Computed values

compound & space group & system & functional & remark & ε(0) & experiment \\
\hline
TiSiO4 & F-43m & - & DFT-PBEsol & - & 4.9 & Ti0.5Si0.5O2 (alloy): static permittivity = 23 (sol-gel film calcined at 600 C, 0.5 kHz to 13 MHz, approximate) \\
Hg1 Mg3 O4 & Cmmm & -2.25% (100) biaxial strain & DFT-PBE & doubtful & 22.4 & - \\